Within GGA-PBEsol, Cd<sub>2</sub>BeZnS<sub>3</sub>Se (space group Pm, No. 6) is found to have a longitudinal acoustic velocity (polycrystalline average) of 4.702 km s⁻¹, a speed of sound (shear waves, polycrystal) of 2.364 km s⁻¹ and a θ<sub>D</sub>^el of 285.7 K.
Pt<sub>2</sub>B<sub>3</sub> (space group P6<sub>3</sub>/mmc, No. 194) was studied in r²SCAN, where its average nearest-neighbor distance equals 2.018 Å, its a equals 3.028 Å and its average of the 7 shortest interatomic distances from the Pt site equals 2.372 Å.
KLiSn<sub>2</sub>Br<sub>6</sub> (space group R3, No. 146) was studied in GGA-PBEsol, where its lowest Γ-point phonon frequency excluding acoustic modes (imaginary reported as negative) equals 37.23 1/cm, its average ε<sub>∞</sub> equals 5.088 and its long-wavelength refractive index n<sub>∞</sub> averaged over polarisation directions equals 2.256.
ordered Sn<sub>0.125</sub>Si<sub>0.875</sub> (space group R3m, No. 160) (-3% biaxial strain in the (0001) plane, other dimensions held) was studied in GFN1-xTB (tight binding), where its computed VBM–CBM gap equals 0.00 eV.